First-principles data

[PBE+U] orthorhombic K₂FeGaF₇ in Imma, No. 74: cell parameter a = 7.694 angstrom, unit-cell edge length b = 10.83 angstrom, c = 8.036 angstrom